Computed values

Calculations on the point defect W$_{\mathrm{Si}}$ in ZnSiO$_3$ ilmenite (substituted fraction x = 1/8) with LC-ωPBE (remark: doubtful: the result may have an error that comes from the set-up or the analysis) yield a largest spin moment on one atom of 1.104 μB.
Calculations on CrInCs$_2$I$_6$ [Fm-3m, No. 225] with HISS (remark: not the ground state) yield a largest spin moment on one atom of 3.365 μB.
Calculations on double perovskite ReZnBa$_2$O$_6$ with DFT (r2SCAN) yield a largest spin moment on one atom of 0.560 μB.
With DFT (r2SCAN), we obtain for Ta$_2$CuO$_6$ [Immm, No. 71] a largest spin moment on one atom of 0.677 μB.